Computed values

r2SCAN+rVV10 gives a (100) slab of monoclinic Ta2NiSi2 (C2/m, #12) (film 8.3 angstroms in thickness) (remark: doubtful: it includes the strain energy of another functional's geometry) a surface energy γ of 3.26 J/m^2.
PET-OMat-S (machine-learned potential) gives the (11-20) surface of Ru2CoNi3 (P3m1) (7.8 Å film) a surface energy γ of 2.43 J/m^2.
r²SCAN gives the (11-20) surface of GaAl3PSb3 (R3m) (6.4 Å film) a surface energy γ of 0.64 J/m^2.
r2SCAN+D3(BJ)-ATM predicts that the (010) surface of wolframite-type ScNbO4 (P2/c) (17.0 Å film) (remark: doubtful: the cells may differ in a second way, such as a distortion that only some of them made, so their differences needn't come from the stated change) has a surface energy γ of 1.11 J/m^2.
r²SCAN gives a (101) slab of tetragonal TiTa4Nb5 (P4/mmm, #123) (film 9.6 angstroms in thickness) a surface energy γ of 2.47 J/m^2.
r2SCAN+rVV10 predicts that the (110) surface of TiVCoAl (F-43m) (4.2 Å film) has a surface energy γ of 2.46 J/m^2.
r²SCAN gives the (11-20) surface of WC-type ZrSe (P-6m2) (15.9 Å film) a surface energy γ of 1.54 J/m^2.
r²SCAN gives a (110) slab of tetragonal RuIr2NiAl4 (P4mm, #99) (film 8.4 angstroms in thickness) a surface energy γ of 2.20 J/m^2.
LDA predicts that the (001) surface of Ru4Ni3 (C2/m) (15.2 Å film) (remark: doubtful: it includes the strain energy of another functional's geometry) has a surface energy γ of 3.29 J/m^2.
PET-OMAD-S (machine-learned potential) predicts that the (100) surface of Hf2Mo3Ge4 (P21/c) (12.8 Å film) has a surface energy γ of 1.79 J/m^2.
r²SCAN gives a (010) slab of monoclinic Ca2Fe2Ge2N (C2/m, #12) (film 3.9 angstroms in thickness) a surface energy γ of 1.44 J/m^2.
r2SCAN+SOC gives a (101) slab of tetragonal NbRu3Ge2 (P4/mmm, #123) (film 11.4 angstroms in thickness) a surface energy γ of 2.01 J/m^2.
GGA-PBEsol predicts that the (010) surface of CaTi2N3 (Immm) (8.3 Å film) has a surface energy γ of 1.31 J/m^2.
GGA-PBEsol gives a (010) slab of orthorhombic InGa4PAs4 (Imm2, #44) (film 6.0 angstroms in thickness) a surface energy γ of 0.72 J/m^2.
r²SCAN predicts that a (100) slab of orthorhombic LaFe2PN (Cmcm, #63) (film 3.7 angstroms in thickness) has a surface energy γ of 1.63 J/m^2.
SG4 predicts that a (100) slab of tetragonal Rb2AgBiCl6 (I4/m, #87) (film 7.3 angstroms in thickness) (remark: doubtful: it includes the strain energy of another functional's geometry) has a surface energy γ of 0.14 J/m^2.
GGA-PBEsol predicts that the (110) surface of Mo5Ir4Rh (P4/mmm) (5.8 Å film) has a surface energy γ of 3.52 J/m^2.
PET-OMAD-S (machine-learned potential) gives the (001) surface of Mg6Pt5Ag (P2/m) (20.5 Å film) a surface energy γ of 1.24 J/m^2.
PET-MAD-S 1.6 (machine-learned potential) predicts that a (110) slab of monoclinic MgTl2Cl4 (C2/m, #12) (film 10.8 angstroms in thickness) has a surface energy γ of 0.20 J/m^2.
r2SCAN+D3(BJ) gives the (110) surface of NaCaP (F-43m) (4.7 Å film) a surface energy γ of 0.73 J/m^2.
PET-MAD-S 1.6 (machine-learned potential) predicts that a (100) slab of orthorhombic FrCuO (Cmcm, #63) (film 9.1 angstroms in thickness) has a surface energy γ of 0.27 J/m^2.
MACE-MPA-0 (machine-learned potential) predicts that a (100) slab of barite (BaSO4) (film 4.4 angstroms in thickness) has a surface energy γ of 0.40 J/m^2.
HSE predicts that a (11-20) slab of rhombohedral CaPuO4 (R-3m, #166) (film 5.8 angstroms in thickness) (remark: doubtful: it includes the strain energy of another functional's geometry) has a surface energy γ of 0.62 J/m^2.
vdW-DF-C09 predicts that a (100) slab of Li2WO4(IV) (film 9.8 angstroms in thickness) (remark: doubtful: it includes the strain energy of another functional's geometry) has a surface energy γ of 0.67 J/m^2.